DFT results

ZrPt₂S₃Se₃ (P3m1) (under 2 GPa pressure) was studied in HSE06+D3(BJ), where its calculated band gap E_g equals 0.00 eV. Within r2SCAN0, CdGaSbSe (R3m) (-1% biaxial strain in the (0001) plane) is found to have a calculated band gap E_g of 1.72 eV. CuAgZr₄ (P4/mmm) was studied in WC, where its calculated band gap E_g equals 0.00 eV. NaHClBr (Cm) (under biaxial strain of +1.5% in the (100) plane, other dimensions fixed) was studied in HSE06, where its calculated band gap E_g equals 5.57 eV. V₂Nb₂CN₃ (Pm) was studied in r2SCAN+rVV10, where its calculated band gap E_g equals 0.00 eV. AlB₂N₃ (I-4m2) (under 12 GPa pressure) was studied in GW (G₀W₀@HSE06), where its calculated band gap E_g equals 5.08 eV. In3BAs3Sb (Pm) was studied in r²SCAN, where its calculated band gap E_g equals 0.00 eV. Within PBEsol+D3(BJ), ZnMg₇Ge₄ (P-43m) is found to have a calculated band gap E_g of 0.00 eV. In2N (P63mc) (on the lattice of Sc2N) was studied in LDA, where its calculated band gap E_g equals 0.00 eV. In₃Al₃Ni₂Co₄ (I4/mmm) was studied in BEEF-vdW, where its calculated band gap E_g equals 0.00 eV. InAuNiPd (Pmmm) (under biaxial strain of -2% in the (001) plane) was studied in HSE06, where its calculated band gap E_g equals 0.00 eV. In₂Sc₂YN₅ (R-3m) was studied in AM05, where its calculated band gap E_g equals 1.24 eV. Within MS1, SnHf₂O₆ (P-31m) is found to have a calculated band gap E_g of 3.08 eV. Within DSH, AlInSc₂N₄ (P3m1) (under 4 GPa pressure) (remark: doubtful: the cell's symmetry or starting geometry may have kept it from a lower structure) is found to have a calculated band gap E_g of 3.15 eV. AlInB₂N₄ (Pmm2) was studied in HLE17, where its calculated band gap E_g equals 2.50 eV. NbV3Au2 (P-1) was studied in PBEsol, where its calculated band gap E_g equals 0.00 eV.